Calculated properties

Calculations on Ge1 Pd5 Sb1 (P4/mmm) with MACE-MPA-0 (machine-learned potential) yield an elastic constant C44 of 51.20 GPa, a Poisson's ratio (Hill average) of 0.355, a longitudinal speed of sound in a polycrystal of 4.319 km/s, a transverse speed of sound in a polycrystal of 2.046 km/s and an elastic Debye temperature of 268.3 K. Calculations on AuAlSe2 (P42/m) (on the lattice of AgAlSe2) with HSE yield a calculated band gap of 3.70 eV.